Compound & System & Functional & Remark & Result \\
\hline
gaseous TiCl3(OSiH3) & name: trichloro(siloxo)titanium & ωB97M-V//ωB97X-D3(BJ) & - & Cl 3p character of the orbital vacated on vertical ionization 100 %; root-mean-square (RMS) radius of the orbital from which the electron is removed in vertical ionization 2.3 Å \\
gaseous TaCl4(OH) & name: tetrachloro(hydroxo)tantalum & ωB97M-V//ωB97X-D3(BJ) & - & Cl 3p character of the orbital vacated on vertical ionization 99 %; root-mean-square (RMS) radius of the orbital from which the electron is removed in vertical ionization 2.2 Å \\
gaseous SnHCl3 & name: trichlorohydridotin & ωB97M-V//ωB97X-D3(BJ) & - & Cl 3p character of the orbital vacated on vertical ionization 100 %; root-mean-square (RMS) radius of the orbital from which the electron is removed in vertical ionization 2.3 Å \\
gaseous WOCl4(OH2) & name: aquatetrachlorooxotungsten & ωB97M-V//ωB97X-D3(BJ) & - & Cl 3p character of the orbital vacated on vertical ionization 100 %; root-mean-square (RMS) radius of the orbital from which the electron is removed in vertical ionization 2.3 Å \\
gaseous AgCl(N2) & name: chloro(dinitrogen)silver & ωB97M-V//ωB97X-D3(BJ) & - & Cl 3p character of the orbital vacated on vertical ionization 91 %; Ag 4d character of the orbital vacated on vertical ionization 7 %; root-mean-square (RMS) radius of the orbital from which the electron is removed in vertical ionization 1.4 Å \\
gaseous RuCl2(CO)3 & name: tricarbonyldichlororuthenium & ωB97M-V//ωB97X-D3(BJ) & - & Cl 3p character of the orbital vacated on vertical ionization 61 %; Ru 4d character of the orbital vacated on vertical ionization 34 %; root-mean-square (RMS) radius of the orbital from which the electron is removed in vertical ionization 2.0 Å \\
gaseous PHCl2 & name: dichlorophosphine & ωB97M-V//ωB97X-D3(BJ) & - & Cl 3p character of the orbital vacated on vertical ionization 44 %; P 3p character of the orbital vacated on vertical ionization 35 %; P 3s character of the orbital vacated on vertical ionization 13 %; H 1s character of the orbital vacated on vertical ionization 7 %; root-mean-square (RMS) radius of the orbital from which the electron is removed in vertical ionization 1.8 Å \\
gaseous SiCl2(CO) & name: carbonyldichlorosilicon & ωB97M-V//ωB97X-D3(BJ) & - & Cl 3p character of the orbital vacated on vertical ionization 37 %; Si 3s character of the orbital vacated on vertical ionization 34 %; Si 3p character of the orbital vacated on vertical ionization 24 %; root-mean-square (RMS) radius of the orbital from which the electron is removed in vertical ionization 1.9 Å \\
gaseous MnCl2 & name: manganese dichloride & ωB97M-V//ωB97X-D3(BJ) & spin-contaminated & Cl 3p character of the orbital vacated on vertical ionization 85 %; Mn 3d character of the orbital vacated on vertical ionization 14 %; root-mean-square (RMS) radius of the orbital from which the electron is removed in vertical ionization 2.2 Å \\
gaseous BiCl3 & name: bismuth trichloride & ωB97M-V//ωB97X-D3(BJ) & - & Cl 3p character of the orbital vacated on vertical ionization 73 %; Bi 6p character of the orbital vacated on vertical ionization 13 %; Bi 6s character of the orbital vacated on vertical ionization 12 %; root-mean-square (RMS) radius of the orbital from which the electron is removed in vertical ionization 2.3 Å \\
gaseous TaCl5(NHMe2) & name: pentachloro(dimethylamine)tantalum & ωB97M-V//ωB97X-D3(BJ) & - & Cl 3p character of the orbital vacated on vertical ionization 100 %; root-mean-square (RMS) radius of the orbital from which the electron is removed in vertical ionization 2.5 Å \\
gaseous SnCl2(thf) & name: dichloro(tetrahydrofuran)tin & ωB97M-V//ωB97X-D3(BJ) & - & Cl 3p character of the orbital vacated on vertical ionization 42 %; Sn 5s character of the orbital vacated on vertical ionization 31 %; Sn 5p character of the orbital vacated on vertical ionization 22 %; root-mean-square (RMS) radius of the orbital from which the electron is removed in vertical ionization 2.1 Å \\
gaseous Cl2 & name: chlorine & ωB97M-V//ωB97X-D3(BJ) & - & Cl 3p character of the orbital vacated on vertical ionization 100 %; root-mean-square (RMS) radius of the orbital from which the electron is removed in vertical ionization 1.5 Å \\
gaseous IrCl(CO) & name: carbonylchloroiridium & ωB97M-V//ωB97X-D3(BJ) & - & Cl 3p character of the orbital vacated on vertical ionization 50 %; Ir 5d character of the orbital vacated on vertical ionization 38 %; O 2p character of the orbital vacated on vertical ionization 6 %; C 2p character of the orbital vacated on vertical ionization 5 %; root-mean-square (RMS) radius of the orbital from which the electron is removed in vertical ionization 1.9 Å \\
gaseous LaCl3(OMe2) & name: trichloro(dimethyl ether)lanthanum & ωB97M-V//ωB97X-D3(BJ) & - & Cl 3p character of the orbital vacated on vertical ionization 96 %; root-mean-square (RMS) radius of the orbital from which the electron is removed in vertical ionization 2.8 Å \\
gaseous CHF2Cl & name: chlorodifluoromethane & ωB97M-V//ωB97X-D3(BJ) & - & Cl 3p character of the orbital vacated on vertical ionization 90 %; H 1s character of the orbital vacated on vertical ionization 4 %; root-mean-square (RMS) radius of the orbital from which the electron is removed in vertical ionization 1.3 Å \\